Computed values

Within r²SCAN+D3(BJ)-ATM+SOC, a 2D form of ordered MoS1.25Se0.5Te0.25 (No. 6) (2L) (remark: doubtful) is found to have an IP of 4.82 eV.

Within DFT (PBEsol), a (010)-oriented Ga3PAs2 surface (No. 9) (5.9 Å thick) is found to have an IP of 5.07 eV.

Within PBEsol+D3(BJ), a (11-20)-oriented KIBr2 surface (No. 166) (7.9 Å thick) is found to have an IP of 5.61 eV.

a (001)-oriented CdTe surface (No. 62) (11.5 Å thick) was studied in DFT-LDA, where its IP equals 5.50 eV. Experimentally, CdTe (F-43m) has an ionisation energy of 5.78 eV.

A sheet of Bi2STeI2 (Pm) (3 layers) was studied in TASK (remark: doubtful), where its IP equals 6.46 eV.

Within DFT (PBEsol), a (11-20)-oriented ReCsF6 surface (No. 148) (8.0 Å thick) is found to have an IP of 5.48 eV.

The (10-10) surface of CdGa2HfO6 (P-3m1) (8.9 Å film) was studied in r2SCAN meta-GGA, where its IP equals 5.90 eV.

Within SG4, a (100)-oriented ordered In0.5Al0.5As0.5Sb0.5 surface (No. 31) (15.1 Å thick) is found to have an IP of 4.76 eV.